First-principles data

Pca2_1 ZrO2:(Gd,Si) with 6.25% Gd and 3.12% Si on the cation sublattice and 1.56% charge-compensating V_O on the O sublattice, stress-free, single Zr29Gd2SiO63 special quasirandom structure, collective polarization reversal through the Pbcm intermediate with oxygen crossing the cation planes by r2SCAN+rVV10 (remark: 4f levels left out) => saddle-point volume per cation site 33.37 Å^3, computed energy band gap (at the transition state) 3.92 eV
amorphous In-Ga-Zn oxide (In:Ga:Zn = 1:1:2), In atom (neighbours O at 2.08, 2.11, 2.14, 2.15 and 2.23 Å; nearest metal Zn at 3.06 Å; 4.76 Å from the defect) at an O vacancy (charge +1; the missing O was bonded to 2 In, 1 Ga and 1 Zn; nearest metals Ga at 1.9 Å, In at 2.1 Å, Zn at 2.5 Å, In at 2.7 Å and Ga at 3.0 Å) by LAK on r2SCAN geometries (remark: not checked against measurements; a learned potential made the glass; the isotropic part lacks core polarization; this form is never the stable one in HSE06) => isotropic ¹¹⁵In HFCC 126 MHz, ¹¹⁵In HFCC (smallest-magnitude principal component) 121 MHz, intermediate-magnitude principal value of the ¹¹⁵In hyperfine tensor 121 MHz, principal ¹¹⁵In hyperfine coupling constant of greatest magnitude 136 MHz
interstitial hydrogen in amorphous InGaZnO4, 168-atom supercell, sample 8 by HSE06 (relaxed in HSE06) + transition-state theory with r2SCAN prefactors (remark: a learned potential made the glass; the activation energy is too high, to judge by measurements; corrected for the glass's own relaxation) => defect diffusivity at 100 °C in charge state +1, as log10(D in cm²/s) -19.3, defect diffusivity at 200 °C in charge state +1, as log10(D in cm²/s) -15.7, defect diffusivity at 300 °C in charge state +1, as log10(D in cm²/s) -13.3, defect diffusivity at 400 °C in charge state +1, as log10(D in cm²/s) -11.6
Mo((CH3)3CN)(NH)(ad) → Mo(NH)(ad) + (CH3)3CN(ad) (β-Mo2N(001) slab, Mo/N termination) by harmonic transition-state theory on RPBE//rev-vdW-DF2 (remark: the program warned about an electronic state; only an estimate, as no saddle converged) => log10 k_fwd (s⁻¹) at 200 °C -4.5, log10 k_fwd (s⁻¹) at 300 °C -1.5, log10 k_fwd (s⁻¹) at 400 °C 0.6, log10 of the reverse rate coefficient in s⁻¹ per surface site at 300 °C, for unit coverages of the reacting species 9.8
the aqueous cleavage of the Ga-N bond of GaCl2(H2O)-NH2 (a cluster model of GaN) by water, 3 further explicit waters, in pure water, hydrolysis by PBE0-D3(BJ)/SMD//B3LYP-D4 (remark: this method missed its lab check; includes the metal's uptake of water; the metal may hold too few waters) => ΔGRC relative to isolated reactants (T = 25 °C) 10.3 kJ/mol, Gibbs energy of the activated complex for gallium–nitrogen bond rupture minus that of the isolated reactants at 25 °C 50.3 kJ/mol, Gibbs free energy of the product complex relative to the separated reactants at 25 °C 1.1 kJ/mol
gaseous iBu, name: isobutyl radical by binary-encounter-Bethe (BEB) theory on Hartree-Fock orbitals with an ωB97M-V threshold (remark: not checked against measurements) => electron impact energy at maximum σ_ion 74 eV
SiH2CH3 adsorbed on the Ni/Si-terminated NiSi(111) surface by rev-vdW-DF2 => total net Bader charge summed over the adsorbate atoms 0.13 e, work function shift on adsorption at 1 adsorbate per 1.16 nm² -0.18 eV, harmonic ν_max of the adsorbate 3014 cm^-1
RhSi (1 1 1) surface in Pnma, outer planes as cut: Si/Rh/Rh/Si at depths of 0.0/0.8/1.1/1.9 Å, axes: 5.6 × 3.1 × 6.4 Å by r2SCAN+rVV10//rev-vdW-DF2 (remark: not checked against measurements; the surface reconstructs far from this termination) => specific surface energy 2.45 J/m2
IrCl(CO)3 adsorbed on Ir(111) by detailed balance with unit sticking on r2SCAN+rVV10//rev-vdW-DF2 (remark: the same calculation in rev-vdW-DF2 missed its lab check on binding energies) => log₁₀ of the desorption rate coefficient in s⁻¹ at 200 °C -23.2, log₁₀ of the desorption rate coefficient in s⁻¹ at 300 °C -16.0, log₁₀ of the desorption rate coefficient in s⁻¹ at 400 °C -11.0
SiO2(101) surface in the α-cristobalite phase with a silanol number of 4.9 OH/nm² (single silanols), etch step (*CH2)SiF2(CH3) + HF(g) + NH3(g) → *CH3 + NH3(g) + SiF3(CH3)(g) (HF breaking the last Si-C back bond, with NH3 as the proton's relay), A_cell = 1.63 nm² by r2SCAN+rVV10 (remark: this method missed its lab check on barriers; a higher saddle may lie on the way; a lower adsorbed state, with the proton already passed, may exist; the saddle covers only a later part of the step) => activation energy Ea with respect to the adsorbed reactant state 1.39 eV
(100) 180° domain wall decorated with an oxygen vacancy in tetragonal BaTiO3, biaxially clamped to SrTiO3 along a and b, defect charge state +2, located at (0, 0.5, 0.5) of the paraelectric parent cell, periodic wall area 65 Å² per defect by r2SCAN on r2SCAN+rVV10 geometries (remark: not checked against measurements; uncorrected for its images' field, which can attract the wall) => trapping energy of the defect at the domain wall, positive if attractive 0.041 eV, absolute difference in defect energy between the two domains 0.000 eV
gas-phase reaction SiH2(NMe2)2 + NH3 → SiH2(NH2)(NMe2) + HNMe2 by PBE0-D3(BJ) => magnitude of the imaginary frequency at the transition state 1298 cm^-1, internuclear distance of the partially broken N-H bond in the activated complex 1.340 Å, internuclear distance of the partially broken Si-N bond in the activated complex 1.889 Å, r‡(N···H), forming 1.254 Å, r‡(Si···N), forming 2.017 Å
LaPd2Ga in Pnma, r2SCAN-relaxed structure, c < b < a by HSE06 => ⟨vF⟩ 4.44 ×10⁵ m/s
first intermediate in the aqueous cleavage of the Si-N bond of Si(NHSiH3)2(OH)-NHSiH3 (a cluster model of silicon nitride) by water (helped by NH4⁺), 3 further explicit waters, etchant at 1 mol/L, associative path; at this point: adduct by B3LYP-D4/C-PCM => silicon–nitrogen separation along the bond to the leaving group 1.733 Å
the reaction Ru(acac)(CO)* → Ru(acac)* + CO* on Ru(10-15), acac: acetylacetonate by rev-vdW-DF2 (remark: this method missed its lab check) => barrier height from the adsorbed reactant to the transition state 0.17 eV
ScPtGa in Pnma, r2SCAN cell and atomic positions, with c > a > b by HSE06 => ⟨vF⟩ 7.23 ×10⁵ m/s
bare Mo(110) slab, Mo(CO)6 adsorbed on a full inhibitor layer of acetylacetone (enol) (bound by Hacac → C5H7O2* + ½ H2; 3.3 per nm²), in-plane cell area 1.54 nm² by r2SCAN+rVV10 (remark: not checked against measurements) => non-dissociative adsorption energy (negative if bound) -0.47 eV
PH3 adsorbed on amorphous Al2O3 with 7.2 F per nm², coverage 0.90 per nm², intact by HSE06-D3//r2SCAN+rVV10 (remark: not checked against measurements; one small patch, and a learned potential made the glass; the surface is metastable, as it has a lower form) => adsorption energy (negative if bound) -0.94 eV
Co + I system (two neutral atoms in free space), lowest state identified, atoms colliding head-on, vs. initial relative kinetic energy by scalar-relativistic r2SCAN (remark: not checked against measurements; r2SCAN's free Co atom has a configuration that isn't the lowest in CCSD(T)) => minimum approach distance at an energy of 1 eV 1.812 Å, minimum approach distance at an energy of 3 eV 1.734 Å, minimum approach distance at an energy of 10 eV 1.574 Å, minimum approach distance at an energy of 30 eV 1.361 Å, minimum approach distance at an energy of 100 eV 1.095 Å
gaseous aniline, C atom (bonded to H and 2 C; C-C 1.39 to 1.40 Å; one of 2 alike), isolated molecule by HSE06 ΔSCF on r2SCAN+rVV10 geometries => C 1s XPS binding energy on the vacuum scale with single-line experimental calibration 289.91 eV, C 1s binding energy shift relative to C bonded to 4 H in gas-phase CH4 -0.93 eV
gas-phase reaction [Hf(OMe)4]2 → 2 Hf(OMe)4 by a collision-limit estimate on ωB97M(2)//PBE0-D3(BJ) (remark: not checked against measurements) => upper bound on log10(k∞/s⁻¹) at 200 °C 1.7, upper bound on log10(k∞/s⁻¹) at 300 °C 4.5, upper bound on log10(k∞/s⁻¹) at 400 °C 6.5
the aqueous half-reaction [SnF2(H2O)4]²⁺ + 2 e⁻ ⇌ [SnF2(H2O)] + 3 H2O by r2SCAN-D4/SMD//B3LYP-D4 with 12 explicit outer waters (remark: the method's mean absolute error on like measurements is 0.30 V) => standard-state reduction potential referenced to SHE 0.09 V
adsorbed TiCl3 on the Al-terminated γ-TiAl(110) surface by detailed balance with unit sticking on r2SCAN+rVV10//rev-vdW-DF2 (remark: the same calculation in rev-vdW-DF2 missed its lab check on binding energies; the energy of spin polarization is rev-vdW-DF2's; the slab's lower magnetic state isn't used) => log₁₀ of the desorption rate coefficient in s⁻¹ at 200 °C -10.5, log₁₀ of the desorption rate coefficient in s⁻¹ at 300 °C -5.6, log₁₀ of the desorption rate coefficient in s⁻¹ at 400 °C -2.3
aqueous cleavage of the Si-H bond of Si(BH3⁻)(SiH3)(OH)-H (a cluster model of silicon with boron) by F⁻, extra explicit waters: 3, etchant: 1 M, mechanism: associative by PBE0-D3(BJ)/SMD//B3LYP-D4 (remark: this method missed its lab check; the change with temperature is unreliable; continuum solvation is poor at so high a charge) => log10(k_Eyring/s⁻¹) per bond at 80 °C with 1 mol/L etchant -5.1